DFT results

According to DFT (LDA), Pb3SSe2 in P-3m1, No. 164 has a lowest zone-center optical phonon frequency (negative if imaginary) of 39.98 1/cm. At the DFT-PBE level, AuScZn2 in Fm-3m, No. 225 (remark: without LO-TO splitting) shows a highest optical phonon frequency at Γ of 235 1/cm.